Calculated properties

Ga₂CuPtSr (P4/nmm, no. 129), biaxial ε∥ = +1.5%, (001) plane / r²SCAN+D3(BJ)-ATM / calculated band gap: 0.0 eV
Al₄Pt₅PdCa₂ (Cmmm, no. 65) / rev-vdW-DF2+SOC / calculated band gap: 0.0 eV
GaB₂NAs₂ (P3m1, no. 156) / GGA-PBEsol / calculated band gap: 0.0 eV
GaAu₄Ca₂Ge₃ (P-4m2, no. 115), under an applied pressure of 8 GPa / HSE / calculated band gap: 0.0 eV
C₁₆H₁₀ZnN₄S₄ (C2, no. 5) / LDA / calculated band gap: 2.5 eV
Sn₂ZrS₂Se₄ (Cm, no. 8), under an applied pressure of 1 GPa / ωB97X / calculated band gap: 5.2 eV
Y2Cu2Al (Cmmm) / BEEF-vdW / calculated band gap: 0.0 eV
Zn₃CdS₃Se (R3m, no. 160) / r²SCAN / calculated band gap: 0.0 eV
ScLaH₂ClI₃ (P3m1, no. 156) / HSE06+D3 / calculated band gap: 2.7 eV
NiRbCsBr₅ (Imm2, no. 44), cell parameters taken from CsRbNiCl₅ / r²SCAN / calculated band gap: 0.5 eV
La₃GeN₂ (I4/mmm, no. 139) / HSE / calculated band gap: 0.0 eV
AlAg₂O₄ (I4₁/a, no. 88), cell parameters taken from Ag₂InO₄ / rMS-RPBEl / calculated band gap: 0.0 eV